Computed values

Calculations on the (010) face of CoNiCu4 [Cm] (d_slab = 3.7 Å) with GGA-PBEsol yield a theoretical electronic band gap of 0.00 eV.